Computed values

Formula & System & Method & Remark & C_Q (e²qQ/h) of ⁷¹Ga [MHz] & η (EFG) \\
\hline
amorphous oxide of Ga and Zn in the atomic ratio 5:1 & Ga atom (bonded to 4 O; 3.47 Å from the defect) at an O vacancy (charge 0; the missing O was bonded to 3 Ga; nearest metals Ga at 1.2 Å, Ga at 1.7 Å, Ga at 2.6 Å, Ga at 3.1 Å and Ga at 3.1 Å) & r²SCAN & such values missed their lab check; a learned potential made the glass; includes a lasting rearrangement of the glass & -15.8 & 0.46 \\